[r2SCAN+rVV10] YSbSe3 [P21/m]: conduction-band effective mass = 0.57 m_e